| Formula | Space group | Case | Method | Remark | Result |
|---|---|---|---|---|---|
| RuIr | P-3m1 | -2% biaxial strain in the (0001) plane | vdW-DF | - | mean Fermi velocity ⟨v_F⟩ 4.924 10⁵ m/s; elastic strain energy 21.25 meV atom⁻¹; mean biaxial stress (tension positive) -12.56 GPa |
| Ag₂CuIn | P3m1 | at 4 GPa | DFT (PBEsol) | - | mean Fermi velocity ⟨v_F⟩ 10.72 10⁵ m/s |
| γ-zirconium monohydride | - | - | DFT-LDA | doubtful | mean Fermi velocity ⟨v_F⟩ 3.207 10⁵ m/s |
| IrO2 | R-3m | - | r2SCAN+D3(BJ) | - | mean Fermi velocity ⟨v_F⟩ 2.403 10⁵ m/s |
| Pd2MnGa | Fm-3m | at 20 GPa | WC | - | mean Fermi velocity ⟨v_F⟩ 6.689 10⁵ m/s; maximum spin magnetic moment on a single atom 3.959 Bohr magnetons |
| MoIr₂ | P6/mmm | on the lattice of MoNi2 | TPSS | doubtful | mean Fermi velocity ⟨v_F⟩ 6.728 10⁵ m/s |
| YbPd2Pt | P4/mmm | - | HSE06 hybrid DFT | - | mean Fermi velocity ⟨v_F⟩ 2.379 10⁵ m/s |
| TaW₂Ru | Fm-3m | on the lattice of TaW2Ag | r2SCAN meta-GGA | doubtful | mean Fermi velocity ⟨v_F⟩ 3.567 10⁵ m/s |